Calculated properties

Sr2Ca2P2S (I4/mmm) was studied in hybrid DFT (HSE06), where its volume equals 29.1 Å³/atom.
Within DFT-PBEsol, Rb2CaCl2I2 (I4/mmm, no. 139) (at 4.5 GPa) is found to have a calculated band gap of 3.91 eV.
SrTiPt2Sn (I-4m2, no. 119) was studied in DFT (r2SCAN) (remark: without LO-TO splitting), where its highest zone-center phonon frequency equals 225 cm-1.
RbNaI2O6 (Pm, no. 6) was studied in DD-RSH-CAM, where its calculated smallest direct gap equals 4.524 eV.